We ran r²SCAN on interstitial H in amorphous In-Zn-O with an In/Zn atomic ratio of 1/2 (average over samples) (remark: a learned potential made the glass; the activation energy is too high, to judge by measurements) and found that its long-range migration enthalpy E$_m$ from the ground-state site, q = +1 is 1.32 eV.

We ran HSE on V_O defect in amorphous In-Ga-Zn oxide, In/Ga/Zn = 3/2/1 (N = 174 atoms, sample 2) (remark: a learned potential made the glass; not checked against measurements; the highest saddle's energy is only estimated; corrected for the glass's own relaxation) and found that its long-range migration enthalpy E$_m$ from the ground-state site, q = +2 is 1.46 eV.

When V_O defect in amorphous InGaZnO$_4$ generated with a cooling rate of 270 K/ps (N = 168 atoms, sample 3) is calculated with DD-PBE0 (remark: a learned potential made the glass; not checked against measurements; corrected for the glass's own relaxation), the long-range migration enthalpy E$_m$ from the ground-state site, q = +2 is 1.35 eV.

When V_O defect in amorphous In-Ga-Zn oxide, In/Ga/Zn = 2/1/1 (N = 171 atoms, sample 4) is calculated with HSE (remark: a learned potential made the glass; not checked against measurements; the highest saddle's energy is only estimated; corrected for the glass's own relaxation), the long-range migration enthalpy E$_m$ from the ground-state site, q = +2 is 1.11 eV.